Simulation summary

HSE06 gives tetragonal gallium phosphide (GaP) [P42/mnm, no. 136] a calculated band gap of 1.88 eV. Measurements on GaP (phase not stated) find a band gap of 2.26 eV (indirect, approximate).

PBEsol predicts that rhombohedral Co3Al2 [R-3m, no. 166] has a calculated band gap of 0.00 eV.

DD-r2SCANH predicts that rhombohedral Sc2PbSnO6 [R3, no. 146] (+3% biaxial strain in the (0001) plane) has a calculated band gap of 4.01 eV.

PBEsol predicts that cubic CdLaYAl [F-43m, no. 216] has a calculated band gap of 0.00 eV.

PBEsol predicts that HfNb3V2N6 [P3m1] has a calculated band gap of 0.00 eV.

HSE06 predicts that MgSc2HfO6 [R3] has a calculated band gap of 6.39 eV.

PBEsol gives tetragonal SrPd2Si2 [I4/mmm, no. 139] a calculated band gap of 0.00 eV.

PBEsol gives rhombohedral Cd2Zn3S2Te3 [R3m, no. 160] (at 0.5 GPa) (remark: doubtful: the gap is so narrow that the bands may be crossed or inverted) a calculated band gap of 0.04 eV.

optB88-vdW gives LiAgZnBr4 [I-4] a calculated band gap of 2.47 eV.

HSE06 predicts that MgHgSe2 [I-42d] (+1% uniaxial strain along [001]) has a calculated band gap of 1.66 eV.

HSE06 predicts that tetragonal Al3PAs2 [I-4m2, no. 119] has a calculated band gap of 2.14 eV.

HISS gives Nb2IrCo3 [R-3m] (on the lattice of Zr2IrCo3) a calculated band gap of 0.00 eV.

HSE06 predicts that rhombohedral Cs2FBr [R-3m, no. 166] has a calculated band gap of 5.57 eV.

GW (G₀W₀@HSE06) predicts that CsLiMgO2 [C2/m] has a calculated band gap of 5.87 eV.

LDA gives cubic Hf3ZrO8 [P-43m, no. 215] a calculated band gap of 4.26 eV.

B3LYP predicts that monoclinic PbCd3Se2S2 [C2, no. 5] (+1.5% shear strain between [001] and [010]) has a calculated band gap of 2.61 eV.

HSEsol predicts that Co2RhNi3Zn6 [Immm] has a calculated band gap of 0.00 eV.

PBEsol gives SrPdF6 [Fm-3m] a calculated band gap of 2.09 eV.

vdW-DF3-opt1 gives tetragonal CdCo2P2 [I4/mmm, no. 139] (+1.5% biaxial strain in the (100) plane) a calculated band gap of 0.00 eV.

PBEsol+DMFT gives HfTiVN3 [P3m1] (-0.8% biaxial strain in the (0001) plane) a calculated band gap of 0.00 eV.

r2SCAN-L predicts that hexagonal YIr3B2 [P6/mmm, no. 191] has a calculated band gap of 0.00 eV.

HSE06 gives monoclinic RbTlPdF3Br [Pm, no. 6] a calculated band gap of 3.17 eV.

PBEsol predicts that trigonal LaZnAs [P3m1, no. 156] (on the lattice of LaAuAs) has a calculated band gap of 0.00 eV.

optB88-vdW predicts that PtSb2 [Fm-3m] has a calculated band gap of 0.00 eV. In the lab, PtSb2 (Pa-3) shows a band gap of 0.1 eV (indirect, approximate, optical absorption).

LDA predicts that cubic NbIrSn [F-43m, no. 216] (-0.8% biaxial strain in the (001) plane) has a calculated band gap of 0.56 eV.

HSE06 gives MgAgAs-type TiPtGe a calculated band gap of 1.66 eV.

WC gives monoclinic Nb6C5 a calculated band gap of 0.00 eV. In experiments on Nb6C5 (phase not stated), the band gap is 0 eV (a metal, no gap).

HSE06 gives orthorhombic Al3GaSb2Bi2 [Fmm2, no. 42] (-3% uniaxial strain along [010]) a calculated band gap of 0.66 eV.

r²SCAN gives trigonal Pb2TeCl2 [P-3m1, no. 164] a calculated band gap of 1.82 eV.

B1WC gives orthorhombic cobalt phosphosulfide (CoPS) [Pmn21, no. 31] (+2% uniaxial strain along [100]) a calculated band gap of 1.34 eV. As measured, unstrained CoPS (pyrite-type derivative, tetragonal) has a band gap of 0.4 eV (298 K).

HSE06 predicts that rhombohedral In3Al2AsSb4 [R3m, no. 160] (-1.5% biaxial strain in the (0001) plane) has a calculated band gap of 0.35 eV.

TM predicts that InAl3P3As [Pmm2] (+0.75% biaxial strain in the (001) plane) has a calculated band gap of 1.42 eV.